Calculations on the (100) B1 magnesium selenide surface with the study of adsorption in HSE06 (starting from r²SCAN's structures) yield a CO adsorption energy (HSE06) of -0.32 eV.
Calculations on the (001) tetragonal potassium uranate surface [I4/mmm, #139] (slab: large) with the study of adsorption in HSE06 (starting from r²SCAN's structures) yield a CO adsorption energy (HSE06) of -0.08 eV.
With the study of adsorption in HSE06 (starting from r²SCAN's structures), we obtain for the (11-20) face of rhombohedral Nb2Ru3Ge2 (niobium ruthenium germanide) [R3m, #160] a CO adsorption energy (HSE06) of -2.517 eV.
Calculations on the (001) face of tetragonal Ca2TiPt7As3 (calcium titanium platinum arsenide) [I-4m2, #119] with the study of adsorption in HSE06 (starting from r²SCAN's structures) yield a CO adsorption energy (HSE06) of -1.762 eV.
Calculations on the (11-20) trigonal Zr3TeCl7 surface [P3m1, #156] with the study of adsorption in HSE06 (starting from r²SCAN+rVV10's structures) yield a CO adsorption energy (HSE06) of -0.71 eV.
With the study of adsorption in HSE06 (starting from r²SCAN's structures), we obtain for the (130) orthorhombic Hf4SiC2 surface [Cmcm, #63] a CO adsorption energy (HSE06) of -2.045 eV.
Calculations on the (001) tetragonal Zn2LaPN4 surface [I-42m, #121] (slab: large) with the study of adsorption in HSE06 (starting from r²SCAN's structures) yield a CO adsorption energy (HSE06) of -1.33 eV.
With the study of adsorption in HSE06 (starting from r²SCAN's structures), we obtain for the (010) monoclinic La3B2N5 surface [P21/c, #14] a CO adsorption energy (HSE06) of -1.26 eV.
Calculations on the (010) surface of CsP5 [Pmc21] with the study of adsorption in HSE06 (starting from r²SCAN+rVV10's structures) yield a CO adsorption energy (HSE06) of -0.08 eV.
With the study of adsorption in HSE06 (starting from r²SCAN's structures), we obtain for the (001) tetragonal intermetallic CaPt2Al2 surface [P4/nmm, #129] a CO adsorption energy (HSE06) of -0.99 eV.
Calculations on the (30-1) monoclinic ordered CdSiAs0.5P1.5 surface [C2, #5] (slab: large) with the study of adsorption in HSE06 (starting from r²SCAN's structures) yield a CO adsorption energy (HSE06) of -0.32 eV.
With the study of adsorption in HSE06 (starting from r²SCAN's structures), we obtain for the (31-1) monoclinic indium gallium zinc oxide surface [P2/m, #10] (slab: large) a CO adsorption energy (HSE06) of -1.33 eV.
With the study of adsorption in HSE06 (starting from r²SCAN's structures), we obtain for the (100) face of tetragonal Cu2BeSnTe4 (copper beryllium tin telluride) [I-4, #82] (slab: large) a CO adsorption energy (HSE06) of -0.51 eV.
Calculations on the (010) orthorhombic ordered Bi2Se1.5S1.5 surface [Pmc21, #26] with the study of adsorption in HSE06 (starting from r²SCAN+rVV10's structures) yield a CO adsorption energy (HSE06) of -0.01 eV.
With the study of adsorption in HSE06 (starting from r²SCAN+rVV10's structures), we obtain for the (100) monoclinic Cs3GeSe3 surface [C2/c, #15] a CO adsorption energy (HSE06) of -0.14 eV.
Calculations on the (010) face of monoclinic AgCd2InS4 (silver cadmium indium sulfide) [Cm, #8] with the study of adsorption in HSE06 (starting from r²SCAN's structures) yield a CO adsorption energy (HSE06) of -0.27 eV.